Compound & Symmetry & System & Functional & Remark & Result \\
\hline
Mn$_{2}$Fe$_{3}$Ni$_{7}$ intermetallic & F222, no. 22 & - & DFT (r2SCAN) & - & N(E) within ~0.4 eV of E$_{F}$ 0.620 states/eV per atom; spin polarisation of the electronic states near the Fermi level -51.51 %; maximum spin magnetic moment on a single atom 3.591 Bohr magnetons \\
Al$_{6}$As$_{5}$Sb & C222, no. 21 & $\mathrm{Al_{i}}^{0}$ defect, 24-atom cell, from the pure elements & MACE-MPA-0+D3(BJ) (machine-learned potential) & - & E$_{form}$ 1.69 eV \\
TaCoNiAl & F-43m & (110) surface, 4.2 Å film & HISS & - & N(E) within ~0.2 eV of E$_{F}$ 0.870 states/eV per atom \\
Sc$_{2}$Ir$_{6}$B (scandium iridium boride) & Fm-3m, no. 225 & (1 1 1) surface, 13.8 Å film & DFT (r2SCAN) & - & average nearest-neighbour interatomic distance 2.237 angstrom; distance between the top and bottom atomic planes of the slab 11.69 angstrom; smallest interatomic separation 2.056 angstrom \\
TaPd$_{6}$Zn intermetallic & P4/mmm, no. 123 & $\mathrm{C_{i}}^{0}$ defect, 32-atom cell & DFT (PBEsol) & - & N(E) within ~0.4 eV of E$_{F}$ 0.379 states/eV per atom \\
Ga$_{3}$AlN$_{2}$P$_{2}$ & R3m, no. 160 & - & DFT (PBEsol) & - & bulk modulus 111 GPa \\
MgHgS$_{2}$ (magnesium mercury sulfide) & Pmn2$_{1}$, no. 31 & - & DFT (PBEsol) & doubtful & average high-frequency dielectric constant 6.513; n$_{∞}$ (orientational average) 2.552 \\
Sr$_{2}$Au$_{4}$ZnGe$_{3}$ (strontium gold zinc germanide) & P-4m2, no. 115 & $\mathrm{v_{Au}}^{0}$ defect (site 2 of 3), 30-atom cell, from the pure elements & DFT (PBEsol) & - & E$_{form}$ 0.97 eV \\
TaNbO5 & P21/m & (010) surface, 5.7 Å film & HSE06@PBE & - & ionization potential (IP) 7.34 eV \\
Cd7SnS2Se6 & Cm & neutral Cd vacancy (site 6 of 7), 32-atom cell & DFT (r2SCAN) & - & mean outward displacement of first-shell atoms from the defect site 0.067 angstrom; largest displacement of a host atom 0.196 angstrom \\
Pd$_{7}$Ni$_{5}$ intermetallic & - & (100) film, about 11 Å thick & DFT-LDA & - & N(E) within ~0.2 eV of E$_{F}$ 1.722 states/eV per atom; spin polarisation of the electronic states near the Fermi level -69.56 %; maximum spin magnetic moment on a single atom 0.856 Bohr magnetons \\
Sn3P4 & R-3m & (11-20) surface, 10.2 Å film & HISS & doubtful & calculated VBM–CBM gap 0.24 eV \\
Ti$_{3}$In$_{2}$ intermetallic & - & (10-11) film, about 8 Å thick ({411} on the underlying cubic axes), with Al for the outermost In & DFT (PBEsol) & - & electron work function 4.14 eV \\
Zn$_{12}$Sb$_{5}$As$_{3}$O$_{24}$ & P1, no. 1 & - & DFT (PBEsol) & - & average high-frequency dielectric constant 3.820; n$_{∞}$ (orientational average) 1.955 \\
PuOCl & P4/nmm & (100) surface, 7.9 Å film & DFT (PBEsol) & doubtful & electron work function 3.38 eV \\
Mn$_{4}$VFeAl$_{2}$ intermetallic & P4/mmm, no. 123 & - & PBEsol+DMFT & - & long-time d-shell moment in the paramagnet (maximum over sites) 1.939 Bohr magnetons; maximum equal-time d-shell moment 2.362 Bohr magnetons \\